aqueous [PbF(H2O)3]⁺, distorted seesaw, singlet by B3LYP-D4/C-PCM with no outer waters => bond length from Pb to F 2.193 Å, shortest bond length from Pb to water 2.523 Å, longest bond length from Pb to water 2.614 Å